- C54 TiSi2 (Fddd), neutral Si vacancy, under +2.4% of biaxial strain in the (001) plane, 36-atom cell: PBE average outward relaxation of the first-neighbor shell around the defect -0.020 Å, maximum host-atom displacement 0.114 Å
- WTeO6 (R-3), (10-10) surface, 4.4 Å film: PBE (remark: doubtful: it includes the strain energy of another functional's geometry) surface energy σ 0.5 J/m^2
- Mg2ZrO4 (I-42d, tetragonal), N replacing O, x_N = 12.5%: r2SCAN a-axis lattice constant 7.327 Å, c lattice constant 7.245 Å, mean distance between the dopant and its 3 nearest neighbours 2.055 Å, change in cell volume per atom 2.500 %
- LaSc2BiO6 (R3, rhombohedral), neutral Sc vacancy defect (site 2 of 2), 30-atom supercell: PBEsol net spin magnetisation per cell 1 μB, maximum local spin moment 0.166 μB
- VMo3S8 (Pm, monoclinic): vdW-DF-cx electronic density of states near the Fermi level (within about 0.4 eV) 0.442 states/eV per atom
- GaAlP2 (R3m): PBE Voigt–Reuss–Hill shear modulus 49.24 GPa, E_VRH 122.6 GPa, second-order elastic constant C11 155.1 GPa, second-order elastic constant C12 48.08 GPa, second-order elastic constant C13 37.90 GPa, second-order elastic constant C33 163.3 GPa
- Ga3AlO6 (R3): PBE mean atomic volume 10 Å³ per atom
- In2Ga2Te3Se (Fmm2): PBEsol D_calc 6.245 g/cm^3, mean NN distance 2.732 Å, a-axis lattice constant 6.571 Å, lattice constant b 11.53 Å, c lattice constant 11.66 Å, average distance between Se and its 2 nearest neighbours 2.442 Å